Q: What does r2SCAN+rVV10 give for P-4m2 InGaP2(100) [zincblende (110)] on Fm-3m Mg2Ge(111)?
A: The interface separation energy is 0.92 J m-2, the minimum atom–atom distance between film and substrate is 2.46 Å and the interface dipole potential is 1.49 eV.

Q: What does r2SCAN+rVV10 give for HfPdSn (110) (F-43m) grown on SiC (110) (F-43m)?
A: The interface separation energy is 3.07 J m-2, the minimum atom–atom distance between film and substrate is 2.18 Å and the interface dipole potential is -0.81 eV.